{"compound": "one Co atom on free-standing monolayer 1T-PtSe2 with one Se vacancy in the upper face", "method": "r2SCAN+rVV10", "remark": "this method missed its lab check", "binding energy (at its deepest site, against the free atom, positive if bound) [eV]": 4.38, "energy relative to the free atom (at the transition state for passing through) [eV]": -2.40, "energy relative to bulk Co (at its deepest site) [eV]": 0.51, "energy relative to bulk Co (at the transition state for passing through) [eV]": 2.50, "energy relative to an adatom on the pristine sheet (at its deepest site) [eV]": -2.07, "energy relative to an adatom on the pristine sheet (at the transition state for passing through) [eV]": -0.09}
{"compound": "one W atom on free-standing graphene with a four-atom hole (one C and its three neighbours) whose 6 rim atoms each carry one H", "method": "HSE06+rVV10 on r2SCAN+rVV10 geometries", "remark": "the same calculation in r2SCAN+rVV10 missed its lab check; a lower state that displaces an atom of the sheet isn't counted", "binding energy (at its deepest site, against the free atom, positive if bound) [eV]": 2.47, "energy relative to an adatom on the pristine sheet (at its deepest site) [eV]": -1.92}
{"compound": "Pd adatom on free-standing single-layer 1H-MoS2 under 2% biaxial tensile strain, with one S vacancy in the top face and one in the bottom face as close as possible", "method": "r2SCAN+rVV10", "remark": "this method missed its lab check", "binding energy (at its deepest site, against the free atom, positive if bound) [eV]": 4.47, "energy relative to the free atom (at the transition state for passing through) [eV]": -1.98, "energy relative to bulk Pd (at its deepest site) [eV]": -0.04, "energy relative to bulk Pd (at the transition state for passing through) [eV]": 2.46, "energy relative to an adatom on the pristine sheet (at its deepest site) [eV]": -1.70, "energy relative to an adatom on the pristine sheet (at the transition state for passing through) [eV]": 0.79}
{"compound": "Cu", "space_group": "Fm-3m", "system": "W-F pair (W on Cu's site and F on Cu's site), 108-site supercell, 2.07 Å apart, on lattice sites 2.53 Å apart, sharing 4 host neighbours", "method": "r²SCAN", "remark": "this method missed its lab check on indium's pairs in Cu and Ag", "binding energy (positive if they attract) [eV]": 0.165}
{"compound": "lone gold adatom on suspended monolayer graphene with a subnanometre pore of one missing C6 ring, its 6 rim atoms replaced by nitrogen", "method": "r2SCAN+rVV10", "remark": "this method missed its lab check", "binding energy (at its deepest site, against the free atom, positive if bound) [eV]": 2.47, "energy relative to bulk Au (at its deepest site) [eV]": 1.35, "energy relative to an adatom on the pristine sheet (at its deepest site) [eV]": -1.96}
{"compound": "Re adatom on freestanding h-BN (monolayer) with a four-atom pore, made by removing one N and its three neighbours, with all 6 rim atoms replaced by O", "method": "rev-vdW-DF2 on r2SCAN+rVV10 geometries", "remark": "the same calculation in r2SCAN+rVV10 missed its lab check; a second code binds it more weakly", "binding energy (at its deepest site, against the free atom, positive if bound) [eV]": 0.23, "energy relative to the free atom (at the transition state for passing through) [eV]": 1.33}
{"compound": "aluminum (Al)", "space_group": "#225", "system": "interstitial O paired with F sitting off-centre in the Al vacancy, 2.66 Å pair in a 108-site cell, first shells of 3 Al for F and 4 Al for O, 1 host atom common to both", "method": "RPBE on rescaled r2SCAN geometries", "remark": "not checked against measurements; takes r2SCAN's k-mesh correction, which is too large for this functional; may include binding to the vacancy beside F; the interaction reaches far, so further shells and periodic images may matter", "binding energy (positive if they attract) [eV]": 0.248}
{"compound": "one Ni atom on defect-free freestanding single-layer GaS", "method": "HSE06+rVV10 on r2SCAN+rVV10 geometries", "remark": "the same calculation in r2SCAN+rVV10 missed its lab check", "binding energy (at its deepest site, against the free atom, positive if bound) [eV]": 3.03, "energy relative to the free atom (at the transition state for passing through) [eV]": -1.31}
{"compound": "one Au atom on free-standing pristine monolayer 1H-MoS2, at 2% biaxial tension", "method": "r2SCAN+rVV10", "remark": "this method missed its lab check", "binding energy (at its deepest site, against the free atom, positive if bound) [eV]": 1.05, "energy relative to the free atom (at the transition state for passing through) [eV]": 3.46, "energy relative to bulk Au (at its deepest site) [eV]": 2.76, "energy relative to bulk Au (at the transition state for passing through) [eV]": 7.27}
{"compound": "one Zr atom on an unsupported 1H-MoS2 monolayer in which a single Mo is replaced with Nb", "method": "r2SCAN+rVV10", "remark": "this method missed its lab check; a lower state that displaces an atom of the sheet isn't counted", "binding energy (at its deepest site, against the free atom, positive if bound) [eV]": 4.43, "energy relative to bulk Zr (at its deepest site) [eV]": 1.52, "energy relative to an adatom on the pristine sheet (at its deepest site) [eV]": -1.48}
{"compound": "one Mo atom on suspended single-layer 1T-SnS2 with a closest-spaced pair of V_S, one per face", "method": "HSE06+rVV10 on r2SCAN+rVV10 geometries", "remark": "the same calculation in r2SCAN+rVV10 missed its lab check; a lower state that displaces an atom of the sheet isn't counted", "binding energy (at its deepest site, against the free atom, positive if bound) [eV]": 5.09, "energy relative to an adatom on the pristine sheet (at its deepest site) [eV]": -1.56}
{"compound": "single Mo adatom on freestanding graphene with a four-atom hole (one C and its three neighbours) passivated by one H per rim atom (6 rim atoms)", "method": "rev-vdW-DF2 on r2SCAN+rVV10 geometries", "remark": "the same calculation in r2SCAN+rVV10 missed its lab check; a lower state that displaces an atom of the sheet isn't counted", "binding energy (at its deepest site, against the free atom, positive if bound) [eV]": 2.00, "energy relative to an adatom on the pristine sheet (at its deepest site) [eV]": -1.65}
{"compound": "copper dialuminide (CuAl2)", "space_group": "#140", "system": "interstitial O paired with Ti substituting for Al, θ phase structure, 96-site supercell, 3.96 Å apart, sharing no host neighbours, O beside 4 Al", "method": "r²SCAN", "remark": "not checked against measurements; the interaction reaches far, so further shells and periodic images may matter", "binding energy (positive if they attract) [eV]": -0.191}
{"compound": "single Ti atom on freestanding monolayer h-BN with a tetravacancy (one B and its three nearest neighbours missing)", "method": "HSE06+rVV10 on r2SCAN+rVV10 geometries", "remark": "the same calculation in r2SCAN+rVV10 missed its lab check", "binding energy (at its deepest site, against the free atom, positive if bound) [eV]": 2.44, "energy relative to an adatom on the pristine sheet (at its deepest site) [eV]": -1.74}
{"compound": "one Bi atom on free-standing monolayer 1T-PtSe2 with one Pt vacancy", "method": "rev-vdW-DF2 on r2SCAN+rVV10 geometries", "remark": "the same calculation in r2SCAN+rVV10 missed its lab check; a much deeper state that heals the lattice may be missing", "binding energy (at its deepest site, against the free atom, positive if bound) [eV]": 3.36, "energy relative to an adatom on the pristine sheet (at its deepest site) [eV]": -2.27}
{"compound": "Cr adatom on a free-standing GaS monolayer containing a single top-layer S vacancy", "method": "rev-vdW-DF2 on r2SCAN+rVV10 geometries", "remark": "the same calculation in r2SCAN+rVV10 missed its lab check", "binding energy (at its deepest site, against the free atom, positive if bound) [eV]": 3.36, "energy relative to the free atom (at the transition state for passing through) [eV]": -0.20, "energy relative to an adatom on the pristine sheet (at its deepest site) [eV]": -2.27, "energy relative to an adatom on the pristine sheet (at the transition state for passing through) [eV]": 0.89}
{"compound": "one Pt atom on free-standing monolayer h-BN with a V_B + 3 O complex (single B vacancy, 3 rim atoms replaced by O)", "method": "rev-vdW-DF2 on r2SCAN+rVV10 geometries", "remark": "the same calculation in r2SCAN+rVV10 missed its lab check", "binding energy (at its deepest site, against the free atom, positive if bound) [eV]": 1.83, "energy relative to the free atom (at the transition state for passing through) [eV]": 0.27, "energy relative to an adatom on the pristine sheet (at its deepest site) [eV]": -0.05, "energy relative to an adatom on the pristine sheet (at the transition state for passing through) [eV]": 2.05}
{"compound": "one Pt atom on free-standing graphene bearing a double vacancy with 4 rim substitutions alternating between N and O", "method": "HSE06+rVV10 on r2SCAN+rVV10 geometries", "remark": "the same calculation in r2SCAN+rVV10 missed its lab check", "binding energy (at its deepest site, against the free atom, positive if bound) [eV]": 3.16, "energy relative to the free atom (at the transition state for passing through) [eV]": -1.69, "energy relative to an adatom on the pristine sheet (at its deepest site) [eV]": -1.57, "energy relative to an adatom on the pristine sheet (at the transition state for passing through) [eV]": -0.09}
{"compound": "one Mo atom on free-standing monolayer GaSe with one Se vacancy in the upper face", "method": "RPBE on r2SCAN+rVV10 geometries", "remark": "the same calculation in r2SCAN+rVV10 missed its lab check", "binding energy (at its deepest site, against the free atom, positive if bound) [eV]": 4.45, "energy relative to an adatom on the pristine sheet (at its deepest site) [eV]": -4.14}
{"compound": "one Fe atom on free-standing monolayer 1H-MoSe2 with O in place of one Se of the upper face", "method": "rev-vdW-DF2 on r2SCAN+rVV10 geometries", "remark": "the same calculation in r2SCAN+rVV10 missed its lab check", "binding energy (at its deepest site, against the free atom, positive if bound) [eV]": 1.83, "energy relative to the free atom (at the transition state for passing through) [eV]": -1.00, "energy relative to an adatom on the pristine sheet (at its deepest site) [eV]": 0.03, "energy relative to an adatom on the pristine sheet (at the transition state for passing through) [eV]": 0.85}
{"compound": "one Cr atom on free-standing monolayer h-BN with a V_B + 3 O complex (single B vacancy, 3 rim atoms replaced by O)", "method": "r2SCAN+rVV10", "remark": "this method missed its lab check", "binding energy (at its deepest site, against the free atom, positive if bound) [eV]": 0.46, "energy relative to the free atom (at the transition state for passing through) [eV]": 2.01, "energy relative to bulk Cr (at its deepest site) [eV]": 3.29, "energy relative to bulk Cr (at the transition state for passing through) [eV]": 5.76, "energy relative to an adatom on the pristine sheet (at its deepest site) [eV]": -0.20, "energy relative to an adatom on the pristine sheet (at the transition state for passing through) [eV]": 2.27}
{"compound": "one Au atom on free-standing monolayer 1T-ZrS2 with two S vacancies, one in each face and as close as they can be", "method": "RPBE on r2SCAN+rVV10 geometries", "remark": "the same calculation in r2SCAN+rVV10 missed its lab check; the empty opening is metastable", "binding energy (at its deepest site, against the free atom, positive if bound) [eV]": 3.21, "energy relative to the free atom (at the transition state for passing through) [eV]": -1.80, "energy relative to an adatom on the pristine sheet (at its deepest site) [eV]": -2.46, "energy relative to an adatom on the pristine sheet (at the transition state for passing through) [eV]": -1.05}
{"compound": "one Ag atom on unsupported monolayer h-BN with a hole formed by removing one N and its three neighbours, its 6 rim atoms each bonded to one H", "method": "HSE06+rVV10 on r2SCAN+rVV10 geometries", "remark": "the same calculation in r2SCAN+rVV10 missed its lab check", "binding energy (at its deepest site, against the free atom, positive if bound) [eV]": 0.23, "energy relative to the free atom (at the transition state for passing through) [eV]": 1.08, "energy relative to an adatom on the pristine sheet (at its deepest site) [eV]": -0.05, "energy relative to an adatom on the pristine sheet (at the transition state for passing through) [eV]": 1.26}
{"compound": "one cadmium atom on a free-standing graphene sheet with a single carbon vacancy", "method": "r2SCAN+rVV10", "remark": "this method missed its lab check", "binding energy (at its deepest site, against the free atom, positive if bound) [eV]": 0.56, "energy relative to the free atom (at the transition state for passing through) [eV]": 3.54, "energy relative to bulk Cd (at its deepest site) [eV]": 0.76, "energy relative to bulk Cd (at the transition state for passing through) [eV]": 4.87, "energy relative to an adatom on the pristine sheet (at its deepest site) [eV]": -0.39, "energy relative to an adatom on the pristine sheet (at the transition state for passing through) [eV]": 3.72}
{"compound": "Ni single atom on freestanding graphene with a one-hexagon pore whose 6 edge atoms are singly passivated by H", "method": "r2SCAN+rVV10", "remark": "this method missed its lab check", "binding energy (at its deepest site, against the free atom, positive if bound) [eV]": 1.45, "energy relative to the free atom (at the transition state for passing through) [eV]": -0.58, "energy relative to bulk Ni (at its deepest site) [eV]": 3.40, "energy relative to bulk Ni (at the transition state for passing through) [eV]": 4.27, "energy relative to an adatom on the pristine sheet (at its deepest site) [eV]": -0.25, "energy relative to an adatom on the pristine sheet (at the transition state for passing through) [eV]": 0.61}
{"compound": "single W atom on freestanding 1H-phase NbS2 monolayer with two S vacancies on opposite faces at nearest sites", "method": "RPBE on rev-vdW-DF2 geometries", "remark": "the same calculation in r2SCAN+rVV10 missed its lab check", "binding energy (at its deepest site, against the free atom, positive if bound) [eV]": 6.05, "energy relative to the free atom (at the transition state for passing through) [eV]": -3.90, "energy relative to an adatom on the pristine sheet (at its deepest site) [eV]": 0.22, "energy relative to an adatom on the pristine sheet (at the transition state for passing through) [eV]": 2.37}
{"compound": "one Y atom on free-standing pristine monolayer 1H-MoS2", "method": "HSE06+rVV10 on r2SCAN+rVV10 geometries", "remark": "the same calculation in r2SCAN+rVV10 missed its lab check", "binding energy (at its deepest site, against the free atom, positive if bound) [eV]": 2.59, "energy relative to the free atom (at the transition state for passing through) [eV]": 1.00}
{"compound": "one Al atom on suspended single-layer h-BN with a 21.8° tilt GB made of 5-7 rings, B-B bonded", "method": "r2SCAN+rVV10", "remark": "this method missed its lab check", "binding energy (at its deepest site, against the free atom, positive if bound) [eV]": 1.21, "energy relative to the free atom (at the transition state for passing through) [eV]": 1.88, "energy relative to bulk Al (at its deepest site) [eV]": 2.52, "energy relative to bulk Al (at the transition state for passing through) [eV]": 5.61, "energy relative to an adatom on the pristine sheet (at its deepest site) [eV]": -0.91, "energy relative to an adatom on the pristine sheet (at the transition state for passing through) [eV]": 2.17}
{"compound": "one ruthenium atom on free-standing monolayer 1H-MoSe2 with one molybdenum vacancy", "method": "r2SCAN+rVV10", "remark": "this method missed its lab check", "binding energy (at its deepest site, against the free atom, positive if bound) [eV]": 10.48, "energy relative to bulk Ru (at its deepest site) [eV]": -3.80, "energy relative to an adatom on the pristine sheet (at its deepest site) [eV]": -8.01}
{"compound": "lone Hf atom on a one-layer-thick, defect-free h-BN membrane without a substrate", "method": "RPBE on r2SCAN+rVV10 geometries", "remark": "the same calculation in r2SCAN+rVV10 missed its lab check", "binding energy (at its deepest site, against the free atom, positive if bound) [eV]": 0.12, "energy relative to the free atom (at the transition state for passing through) [eV]": 3.18}
{"compound": "one Si atom on free-standing graphene with a divacancy", "method": "rev-vdW-DF2 on r2SCAN+rVV10 geometries", "remark": "barely checked against measurements", "binding energy (at its deepest site, against the free atom, positive if bound) [eV]": 7.57}
{"compound": "single Au atom on freestanding pristine monolayer 1H-WS2", "method": "RPBE on r2SCAN+rVV10 geometries", "remark": "the same calculation in r2SCAN+rVV10 missed its lab check", "binding energy (at its deepest site, against the free atom, positive if bound) [eV]": 0.25, "energy relative to the free atom (at the transition state for passing through) [eV]": 7.73}